Computed values

We ran DFT (r2SCAN) on Sr3Mg2Ag7 (R-3m, no. 166) and found that its principal component of the electric field gradient at the magnesium site is -0.76 ×10²¹ V/m², its asymmetry parameter of the electric field gradient at Mg is 0.00, its Mg NQCC (absolute value) is 3.66 MHz and its highest NQR transition frequency for Mg is 1.10 MHz.
We ran DFT (r2SCAN) on SnP7 (P21/c) and found that its principal component of the electric field gradient at the tin site is -15.2 ×10²¹ V/m² and its asymmetry parameter of the electric field gradient at Sn is 0.14.